Computed values

ωB97M-V/SMD//B3LYP-D4 predicts that the aqueous cleavage of the Si-O bond of Si(OH)3-OPO(OH)2 (a cluster model of phosphosilicate glass) by HF with H3O⁺ (3 further explicit waters, etchant at 1 mol/L, its parts already together, associative path) (remark: this method missed its lab check) has an electronic part (gas phase) of the Gibbs activation barrier at 25 °C of -110.4 kJ/mol, a continuum solvation correction ΔΔG_solv to the free-energy barrier at 25 °C of 65.9 kJ/mol, a contribution of the zero-point energy change to the free energy of activation at 25 °C of 15.9 kJ/mol, a thermal enthalpy contribution to the Gibbs free energy of activation at 25 °C of -4.4 kJ/mol and a −TΔS‡ at 25 °C of 64.8 kJ/mol.
DFT (PBEsol) predicts that P21/c monoclinic HfO2 with 12.5% Al and 6.25% Si cation-site substitution and 3.12% compensating O-site vacancies (stress-free, Hf26Al4Si2O62 SQS supercell, one configuration) has a mean static relative permittivity at constant strain of 18.1, a lowest eigenvalue of the clamped static dielectric tensor of 16.0, an intermediate principal static dielectric constant at constant strain of 18.5 and a maximum principal value of the clamped static dielectric tensor (constant strain) of 19.9.
rev-vdW-DF2 predicts that multilayer MoSe2 with 4 layers ordered AbA, BcB, AbA, BaB from the bottom up (stacking listed bottom to top, anions in uppercase) (remark: not checked against measurements) has a computed band gap of 0.93 eV.
r²SCAN+rVV10 gives a single Nb adatom on bare TiN(111), ending in Ti (remark: this method missed its lab check on barriers; the program warned about an electronic state; the slab's magnetism may be an artefact) an activation energy for adatom hopping along the easiest direction of 0.200 eV.